Simulation summary

At the HSE level, N substituting for O next to N substituting for O in hexagonal La2O3 (space group P-3m1) (charge +2, spin 1, on the O site with 6 La at a mean 2.73 Å and the O site with 4 La at a mean 2.39 Å, about Cs symmetry, nucleus: La with 6 O at 2.31 to 2.86 Å and 1 N at 2.70 Å, 2.7 Å from the atom with the most spin, mean of 2 alike) (remark: the isotropic part lacks core polarization) shows an isotropic ¹³⁹La hyperfine coupling a of 34.0 MHz and an axial ¹³⁹La hyperfine coupling b (A∥ = a + 2b) of 7.09 MHz.